At the r²SCAN level, monoclinic strontium magnesium tungstate (C2/m) shows an average electron effective mass of 1.30 m_0. According to r²SCAN, monoclinic NaInAs<sub>2</sub>O<sub>7</sub> (C2/c) has an average electron effective mass of 0.40 m_0. According to r2SCAN+rVV10, orthorhombic Na<sub>4</sub>TlCl<sub>5</sub> (Immm) has an average electron effective mass of 0.98 m_0. At the r2SCAN+rVV10 level, rhombohedral Cs<sub>3</sub>NaNp<sub>3</sub>S<sub>8</sub> (R-3m) shows an average electron effective mass of 8.20 m_0. According to r2SCAN+rVV10, orthorhombic ordered K<sub>0.5</sub>Na<sub>2.5</sub>P (Immm) has an average electron effective mass of 0.14 m_0. At the r²SCAN level, trigonal Rb<sub>3</sub>Tm(BO<sub>3</sub>)<sub>2</sub> (P-3m1) shows an average electron effective mass of 0.56 m_0. According to r2SCAN+rVV10, hexagonal CsAgBrF (P6<sub>3</sub>mc) has an average electron effective mass of 0.38 m_0. According to r²SCAN, orthorhombic ordered Cs<sub>0.5</sub>Rb<sub>0.5</sub>C (Pnma) has an average electron effective mass of 1.40 m_0.